formula	space group	system	theory	remark	result
GaCo2Y2	C2/m	Ge incorporated on the Ga sublattice, 1 of 6 replaced	GGA-PBEsol	doubtful	M_tot per cell 3.628 Bohr magnetons
NaScS2	R-3m	-	SevenNet-l3i5 (machine-learned potential)	-	V/N 20 Å^3/atom
PtCrMo2N	P4/mmm	neutral Mo vacancy, 30-atom supercell	PBEsol+DMFT	-	maximum long-time d-shell magnetic moment in the paramagnetic phase 1.593 Bohr magnetons; largest instantaneous d-electron local moment 2.556 Bohr magnetons
Ag2CdSiS2Se2	C2	Mg substituting for Ag, 1 in 8	r2SCAN+D3(BJ)-ATM	-	substitutional energy -1.0 eV